Simulation summary

ordered CaIrSi₀.₇₅Ge₀.₂₅ (space group R3) was studied in HSE06 hybrid DFT, where its average volume per atom equals 21.4 Å³/atom. SnMn₂SeS₂ (space group C2/m) (using the SnPt₂SeS₂ cell parameters) was studied in HSE06 hybrid DFT, where its D(E) averaged from about 0.4 eV below to about 0.4 eV above E_F equals 0.124 states/eV per atom, its spin polarization near E_F equals 88.46 % and its maximum local spin moment equals 4.538 μ_B. MgLa4Ag2Zn (space group R-3m) (+0.5% uniaxial strain along [0001]) was studied in v2-sregTM, where its computed electronic band gap equals 0.00 eV. Within HSE06 hybrid DFT, HfZr₂C₂ (space group Immm) is found to have a D(E) averaged from about 0.2 eV below to about 0.2 eV above E_F of 0.358 states/eV per atom, a Voigt–Reuss–Hill shear modulus of 123.2 GPa, an aggregate Young's modulus Y (VRH) of 299.7 GPa, a polycrystalline Poisson's ratio ν (Hill average) of 0.216, a longitudinal wave speed c_L in a polycrystal of 6.386 km/s and a speed of sound (shear waves, polycrystal) of 3.841 km/s.